Computed values

Crystal  Space group  Method  Bulk modulus [GPa]
Ta$_{2}$LiNaO$_{6}$  Cmmm  MACE-MPA-0 (machine-learned potential)  144
W$_{2}$NbCN$_{2}$  Cm  PET-OMAD-S (machine-learned potential)  350
AlY$_{2}$Sc$_{3}$N$_{6}$  C2  r2SCAN  173
ZnCd7S2Se2Te4  Pm  Stillinger-Weber (force field)  51
Sc$_{4}$YN$_{5}$  C2/m  MACE-MPA-0 (machine-learned potential)  179
ScIn2AlN4  P2/m  PBEsol  203
NaH$_{3}$SeO$_{5}$  Cc  MACE-MPA-0 (machine-learned potential)  23
Si$_{3}$Ge$_{5}$  P$\bar{4}$3m  AM05  76
ZnSiCS  R3m  PBEsol  137
Al$_{2}$In$_{3}$As$_{2}$Sb$_{3}$  Imm2  PBE  46
Ga2Al3As2Sb3  Cm  PET-OMAD-S (machine-learned potential)  54
Ag$_{3}$NaLi$_{4}$S$_{4}$  P$\bar{4}$3m  PBE  47
MoWN$_{2}$  Cm  PET-OMat-S (machine-learned potential)  351
Al$_{4}$Ga  C2/m  MACE-MPA-0 (machine-learned potential)  78
Cd$_{3}$ZnO$_{4}$  P$\bar{4}$3m  SevenNet-0 (machine-learned potential)  102
HfTiV2Zn12  I4/mmm  PBE  108